First-principles data

Compound; Symmetry; Theory; Remark; Formation energy [eV per atom]
Y3Ni2Cu3; P-62m; MACE-MPA-0 (machine-learned potential); -; -0.29
V2CoNi2Si4; P3m1; vdW-DF-cx; -; -0.22
PtVGeSi; #99; r²SCAN+rVV10; -; -0.28
TiNi5; #12; PET-OMat-S (machine-learned potential); -; -0.28
CaRhBr6; #148; optPBE-vdW; doubtful: it includes the strain energy of another functional's geometry; -1.19
HfCr2C2; #166; DFT-PBEsol; -; -0.29
Sn2Cd4Se3Te3; #8; PET-OMat-S (machine-learned potential); -; -0.38
TiWV2C4; #12; BEEF-vdW; -; -0.45
Ti3Pt2NiSi3; #156; WC; doubtful: it includes the strain energy of another functional's geometry; -0.89
W4Se5S3; #8; DFT-PBEsol; doubtful: it includes the strain energy of another functional's geometry; -0.70
Pd5PbP; P4/mmm; DFT-PBEsol; -; -0.44
In4HgS3; #13; DFT-PBEsol; -; -0.35
AlBPSb; Pm; DFT-r2SCAN; -; -0.01
Sb2Ga2SSe5; #164; BEEF-vdW; -; -0.33
K2MgGeS4; #121; DFT-PBEsol; -; -1.06
Ga4Al3Sb3As4; #44; DFT-r2SCAN; -; -0.38
Fe4IrCoSi2; P-4m2; PET-OMat-S (machine-learned potential); -; -0.35
InPbBi; #62; MACE-MPA-0 (machine-learned potential); -; 0.02
BaLa2Se3; P-3m1; DFT-HSE06; doubtful: it includes the strain energy of another functional's geometry; -2.22
TiNiAl4; #22; DFT-PBEsol; -; -0.25
Ag2HgSnSTe3; #8; DFT-PBEsol; -; -0.13
Sc5RhAu4; P4/mmm; AM05; doubtful: it includes the strain energy of another functional's geometry; -0.85
SbSe2; #205; HSE06+D3(BJ); doubtful: it includes the strain energy of another functional's geometry; 0.05
OsCo5Ga6; #71; DFT (LDA); doubtful: it includes the strain energy of another functional's geometry; -0.27